Calculated properties

Sc_Si-B_Si in 4H-SiC (4H polytype, charge 0, on the Si site with 4 C at 1.88 to 1.89 Å, atom: B with 4 C at 1.61 to 1.84 Å, part of the defect) was studied in PBEsol ΔSCF on r²SCAN geometries (remark: such values missed their lab check, which had only other elements), where its ΔEB(B 1s) relative to B_Si (q = -1) equals 0.69 eV.
Within DFT (PBEsol), Mn segregant at the O-terminated Cu(111)/α-Al2O3(0001) coincidence interface (one solute atom per 0.72 nm², matched at 13:4 surface cells, rotated by 13.9°, Al2O3 strained by -4.2% and -4.2%) (remark: not checked against measurements; an idealized interface, with no sites tried inside the Al2O3; a lower, rearranged form isn't counted) is found to have a solute segregation energy to the lowest-energy site from a substitutional site in bulk Cu (negative if bound) of -2.32 eV.
Within r2SCAN meta-GGA, a free-standing 1.09 nm diameter [100] nanowire of tetragonal Pt2Si (I4/mmm, tetragonal) (24 atoms per repeat, as Pt16Si8) (remark: not checked against measurements) is found to have an energy ΔE above the bulk crystalline phase (T = 0 K) of 0.602 eV/atom and an excess energy per unit nominal surface area at 0 K of 1.71 J/m2.
Mg-doped AlP (F-43m, 3.8×10²⁰ cm⁻³, 1.56% of Al sites substituted) (periodic array of neutral dopants, at the undoped r2SCAN lattice) was studied in r2SCAN meta-GGA (remark: not checked against measurements), where its average relative change in lattice parameter for an unconstrained cell equals 0.090 %, its fractional lattice constant change divided by dopant number density equals 2.38 Å^3 and its calculated bandgap variation arising from impurity-induced lattice strain alone equals 0.005 eV.
Within r2SCAN meta-GGA, ZnTe (F-43m) with Sb on 6.25% of the Te sites (1.1×10²¹ cm⁻³) (periodic array of neutral dopants, at the undoped r2SCAN+rVV10 lattice) (remark: the same calculation in HSE06 missed its lab check) is found to have a spin-orbit correction to the optical mass of the rigid-band host at equal hole concentration of 21 %.
Within DFT (PBEsol), the Ni_Ta defect in WC-type TaN (remark: not checked against measurements) is found to have a lowest principal elastic dipole moment (positive sign: defect expands the lattice) of -11.9 eV, an intermediate principal elastic dipole component (sign convention: positive = expansive) of -3.0 eV and a maximum eigenvalue of the elastic dipole tensor Pij (positive = expansive) of -3.0 eV.
V_O-La_Al in sapphire (Al2O3) (charge +1, spin 1/2, about C1 symmetry, nucleus: O with 4 Al at 1.81 to 1.98 Å, 1.81 Å from the atom with the most spin) was studied in HSE06 hybrid DFT, where its p-projected spin magnetization within the atom's PAW sphere equals 0.015 electrons.
Within HSE06-D3(BJ)//r²SCAN+rVV10, the etch step (*GeH)(*Si)2Si(OH) + H2O(g) → (*GeH)(*Si)Si(OH)2 + *SiH (H2O breaking the Si-Si back bond) on Si0.5Ge0.5(100), with OH on each dimer's Si and H on its Ge, on alternate sides of the row (at a site where one Si atom starts bonded to O at 1.66, Si at 2.35, Si at 2.37, Ge at 2.47 Å, 1.22 nm² cell) (remark: r2SCAN+rVV10 missed its lab check on barriers; one random arrangement of the alloy) is found to have an activation energy from the adsorbed state of 1.66 eV, a transition-state energy relative to the separated reactants of 1.04 eV and a reverse reaction barrier of 1.46 eV.
Within r²SCAN-D4/SMD//B3LYP-D4, Si–H oxidation in SiH(GeH3)(OH)–H (SiGe cluster model) by H2O2(aq) (3 further explicit waters, etchant at 1 mol/L, multistep oxidation) (remark: this method missed its lab check) is found to have a G(reactant complex) − G(separated reactants) at 25 °C of 17.6 kJ mol⁻¹, a G(adduct intermediate) − G(separated reactants) at 25 °C of 63.6 kJ mol⁻¹, a second transition-state free energy at 25 °C for oxygen–hydrogen bond formation with hydrogen transfer and cleavage of the Si–H and O–O bonds, referenced to infinitely separated reactants of 70.0 kJ mol⁻¹ and a ΔGPC relative to isolated reactants (T = 25 °C) of -430.6 kJ mol⁻¹.
isolated Ni(ads) on biaxially strained Cu(111) (ε = −3%, compressive) was studied in transition-state theory on PBEsol with r²SCAN+rVV10's prefactor (remark: not checked against measurements; functionals disagree on its spin; only a scale, as the barrier is under 3 kT), where its surface-diffusion hop rate per path, lowest-barrier direction, 25 °C equals 5.8e+11 s⁻¹, its surface-diffusion hop rate per path, lowest-barrier direction, 100 °C equals 7.6e+11 s⁻¹, its surface-diffusion hop rate per path, lowest-barrier direction, 250 °C equals 1e+12 s⁻¹ and its surface-diffusion hop rate per path, lowest-barrier direction, 400 °C equals 1.2e+12 s⁻¹.
the reaction Hf(NH)I2* + H* → Hf(NH)I* + HI* on the Hf/N-terminated HfN(100) surface was studied in optB88-vdW//rev-vdW-DF2 (remark: the same calculation in rev-vdW-DF2 missed its lab check; a lower minimum lies just before the saddle; the saddle is mainly another motion than the bond's breaking; a reactant or product has no intact minimum), where its activation energy relative to the separately adsorbed reactants equals 3.02 eV.
A free-standing 0.67 nm thick (10-11) film of hexagonal Ti (P6_3/mmc, hexagonal) (6 atomic layers, both faces Ti-terminated and cut 0.37 Å above the next layer) was studied in RPBE on rescaled r²SCAN geometries (remark: this method missed its lab check on elements' work functions), where its electron work function equals 3.95 eV.
Within DFT (PBEsol), Re on W's site at the ⟨100⟩ edge dislocation in cubic W (Im-3m, cubic) (Burgers vector ⟨100⟩, line along ⟨011⟩, glide plane (011), one defect per 8.9 Å of line) is found to have a shortest interatomic distance to Re in the bulk crystal of 2.73 Å and a Löwdin charge of Re in the bulk of 0.23 e.
A Ga atom (bonded to 5 O at 1.86 to 2.13 Å) in glassy Ga2O3 (defect-free, quenched sample 7) was studied in r²SCAN with semicore states (remark: such values missed their lab check; a learned potential made the glass), where its gallium-71 quadrupolar coupling C_Q equals 12.2 MHz.
Within r²SCAN with semicore states, an O atom (bonded to 3 In and 1 Ga at 1.86 to 2.29 Å) in amorphous InGaO_x (In/Ga = 1/1) (defect-free, quenched sample 8) (remark: such values missed their lab check; a learned potential made the glass) is found to have a ¹⁷O quadrupole coupling constant (C_Q) of -2.00 MHz.
Within PBEsol on HSE06 geometries, interstitial H (charge +1; 2.1 Å into the amorphous Al2O3 from the interface at the N face (000-1) of GaN; nearest its centre are H at 0.0 Å, O at 1.0 Å and O at 1.6 Å) in a stack of Al2O3-covered GaN(0001) (remark: atoms' shifts narrowly missed their lab check; one small model of the interface; the glass has partly ordered; includes a wider rearrangement of the stack) is found to have a change in initial-state O 1s binding energy caused by the defect at one atom 1.0 Å from its centre of 1.50 eV, a change in initial-state O 1s binding energy caused by the defect at one atom 1.6 Å from its centre of 1.34 eV, a defect-induced Al 2p core-level binding energy shift (initial-state approximation, mean of 2 atoms at 2.3 Å from the defect centre) of 0.41 eV, a change in initial-state Al 2p binding energy caused by the defect at one atom 2.5 Å from its centre of 0.75 eV, a change in initial-state Al 2p binding energy caused by the defect at one atom 2.7 Å from its centre of 0.75 eV and a change in initial-state O 1s binding energy caused by the defect at one atom 2.7 Å from its centre of 0.90 eV.
the elementary step AlH(CH3)* + * → Al(CH3)* + H* on Ni2Al3(10-11) with Al termination was studied in RPBE//rev-vdW-DF2 (remark: this method puts whole depositions too far uphill), where its reaction energy relative to isolated adsorbed species, without coadsorbate interactions equals -0.13 eV.
Within r²SCAN+rVV10, Pt(MeCp)Me3 adsorbed on bare Cu2O(111) (coverage 0.81 per nm², intact) (remark: not checked against measurements; partly dissociated, with a bond stretched by over 18%) is found to have a binding energy to the surface (negative if bound) of -1.68 eV.
Within HSE06 ΔSCF on r²SCAN+rVV10 geometries, an O atom (bonded to S) of intact adsorbed MeSO3H on OH-terminated m-ZrO2(-111) (4.5 bridging OH nm⁻²) (coverage 0.75 per nm²) (remark: its lab check passed, but had no case like this; at best metastable, as a reacted form is lower; a bond of the surface opens) is found to have an O 1s BE (vs. E_vac of the adsorbate-free surface, one-point calibration to experiment) of 537.00 eV and an O 1s binding energy shift relative to the substrate peak of 2.37 eV.
Within r²SCAN+rVV10, initially bare tetragonal SrTiO3(001), TiO2-ended, after replacing 2.5 O per nm² by 2 F each (1.21 nm² cell) (remark: from a provisional projection) is found to have an initial-state average ICOHP of the back bonds to O left unbroken, for surface Ti that gains 1 added F neighbors of -4.63 eV and a mean ICOHP of the intact Ti–O back bonds after modification, for surface Ti bonded to 1 added F of -5.53 eV.
A C atom (in a molecule with no bond to the surface; bonded to 3 H and N; one of 8 alike) of intact adsorbed Zr(NMe2)4 on (101)-oriented α-cristobalite SiO2 with surface concentrations of 2.4 × 10¹⁴ OSi(CH3)3/cm² and 2.4 × 10¹⁴ OH/cm² (coverage 0.61 per nm²) was studied in PBEsol ΔSCF on r²SCAN+rVV10 geometries (remark: its lab check passed, but had no case like this; one of several forms of this termination), where its C 1s BE (vs. E_vac of the adsorbate-free surface, one-point calibration to experiment) equals 290.05 eV.
Within HSE06 hybrid DFT, Li on Zn's site next to S on O's site in wurtzite ZnO (P63mc) (in its lowest form at each charge) (remark: not checked against measurements) is found to have a variation in defect formation energy with Fermi level at the top of the valence band, charge state +1, isotropic volume change of -1.5% of 151 meV, a variation in defect formation energy with Fermi level at the top of the valence band, charge state +1, isotropic volume change of +1.5% of -159 meV, a formation enthalpy change of the defect in charge state +1 with -2% equibiaxial strain in the (001) plane, Fermi energy at the valence-band edge of 264 meV, a formation enthalpy change of the defect in charge state +1 with +2% equibiaxial strain in the (001) plane, Fermi energy at the valence-band edge of -313 meV, an E_form(ε = -1%) − E_form(ε = 0), uniaxial σ ∥ [100], q = +1, EF = EV, lowest-energy orientation of 52 meV and an E_form(ε = +1%) − E_form(ε = 0), uniaxial σ ∥ [100], q = +1, EF = EV, lowest-energy orientation of -35 meV.
polar orthorhombic (Pca21) HfO2 with N on 1.56% of the anion sites and F on 1.56% of the anion sites (stress-free, Hf32O62NF cell, uniform polarization reversal with oxygen crossing the cation planes, through Pbcm) was studied in r²SCAN+rVV10, where its volume per cation site (TS) equals 32.44 Å^3 and its calculated band gap (at the transition state) equals 4.4 eV.
The band of the rock of CH3 bonded to C (mixed with the wag of CH2 bonded to C and Zn; the 2nd highest in wavenumber of 4 such; 2 modes per cell) at the reacting site after the step ZnEt2 → ZnEt* + Et* on Ru(0001) covered by a quarter monolayer of hcp-hollow O in a (2×2) structure (1.0 nm² cell) was studied in r²SCAN+rVV10 (remark: the product may have lower forms), where its portion of the band attributable to the stated motion equals 39 %.
the reactant complex (RC) for the abstraction NbF5(g) + GeH3(g) → NbF4(g) + GeH3F(g) (doublet) was studied in ωB97X-D3(BJ), where its Nb–F distance (bond broken in the reaction) equals 1.87 Å, its Mayer bond order (MBO) of the Nb–F bond cleaved during the reaction equals 0.94, its Ge–F distance (bond formed in the reaction) equals 3.14 Å and its Mayer bond order of the Ge–F bond formed in the reaction equals 0.00.
Within DFT (PBEsol), held-flat layered hexagonal ZnO with Se on the anion site at 2.08% occupancy (stress-free, Zn48O47Se cell) (remark: not checked against measurements) is found to have a cell length a of 3.422 Å and a c-axis length of 4.536 Å.
vacancy-compensated Si-doped ZnO in the layered hexagonal phase, kept flat, with 2.08% Si and 2.08% vacancies per cation site (stress-free, one quasi-random Zn46SiO48 cell) was studied in r²SCAN+rVV10, where its average QTAIM atomic charge of Zn equals 1.31 e, its average QTAIM atomic charge of Si equals 3.29 e and its average QTAIM atomic charge of O equals -1.33 e.
Within transition-state theory with Eckart tunneling on PBE0-D3(BJ)//ωB97X-D3(BJ), the gas-phase reaction Mo(cyclo[CH2CHCHCHCHCHCH])(CO)2 + Si(OH)(CH3)(OSiH3)2 → MoH(cyclo[CH2CHCHCHCHCHCH])(OSi(CH3)(OSiH3)2)(CO)2 (second reactant: a molecular model of a silanol beside a methyl; surface modeled: a low-k organosilicate) (remark: not checked against measurements) is found to have a log10 k at 100 °C (high-pressure limit, k in cm³ molecule⁻¹ s⁻¹) of -15.8, a log10 k at 200 °C (high-pressure limit, k in cm³ molecule⁻¹ s⁻¹) of -16.0, a log10 k at 300 °C (high-pressure limit, k in cm³ molecule⁻¹ s⁻¹) of -16.2 and a log10 k at 400 °C (high-pressure limit, k in cm³ molecule⁻¹ s⁻¹) of -16.3.
An ordered alloy with Si on 1 of 16 Ge sites in Ge (Fd-3m, cubic) (neutral Ge15Si cell of symmetry R3m, in tension along [111], other stresses relaxed) was studied in DFT (PBEsol), where its true stress at 15% tensile strain equals 13.6 GPa, its true stress at 16.2% tensile strain equals 13.8 GPa, its true stress at 17.5% tensile strain equals 14.0 GPa, its true stress at 20% tensile strain equals 13.8 GPa and its true stress at 22.5% tensile strain equals 13.5 GPa.
Within RPBE//rev-vdW-DF2, the reaction Al(C2H5)3* → Al(C2H5)2* + C2H5* on Al-terminated γ-TiAl(110) precovered with 2.9 CH3CH(CH3)O per nm² (1.37 nm² cell) (remark: the saddle has no imaginary mode on a rigid slab; any barrier to entering the layer is left out) is found to have an Ea,app (from the gas-phase reactant) of 1.40 eV.
Within r²SCAN+rVV10, an unsaturated bond on a Ga atom bonded to three N atoms, close to the interface of SiO2 on the polar faces of Al0.25Ga0.75N (0.6 Å into the Al0.25Ga0.75N from interface 1, the metal face, (0001), of Al0.25Ga0.75N against SiO2, total charge 0, reaction: among the atoms of Ga-H + H′2, a step that breaks Ga-H and H-H and forms Ga-O and H-H) (remark: one path at one site in one model; a more direct path may be much lower; the H2 is bound to the site; the products have a lower arrangement; not checked against measurements) is found to have an Ea,rev of 0.07 eV.
Within PBE0-D3(BJ)//ωB97X-D3(BJ), the product complex of the gas-phase abstraction Al(CH3CH(CH3)O)(CH3)2 + O → Al(CH3C(CH3)O)(CH3)2 + OH (triplet) (remark: not checked against measurements) is found to have a H_rel (298 K, separated reactants as zero) of -270.1 kJ mol⁻¹.